{"formula": "a-Al2O3/a-InGaZnO4 stack", "case": "Zn atom (bonded to 3 O at 1.99 to 2.10 Å and 1 Ga at 2.46 Å; 1.8 Å from the defect's centre; 3.9 Å into the amorphous InGaZnO4 from the interface) at an O vacancy (charge 0; 3.9 Å into the amorphous InGaZnO4 from the interface) in a stack", "xc": "DFT-HSE06", "remark": "one small model of the interface; includes a wider rearrangement of the stack", "intrinsic-atomic-orbital (IAO) charge of Zn (ground state) [e]": 1.41}
{"formula": "amorphous Al2O3 on amorphous InGaZn4O7", "case": "Zn atom (bonded to 3 O at 1.97 to 2.11 Å and 1 N at 2.05 Å; bonded to the added N; 0.4 Å into the amorphous InGaZn4O7 from the interface) at an O vacancy with 2 N in place of 2 O beside it (charge +3; spin moment 1 μB; 0.8 Å into the amorphous Al2O3 from the interface) in a stack", "xc": "DFT-HSE06", "remark": "one small model of the interface; includes a wider rearrangement of the stack; atoms move off their sites", "intrinsic-atomic-orbital (IAO) charge of Zn (ground state) [e]": 1.48}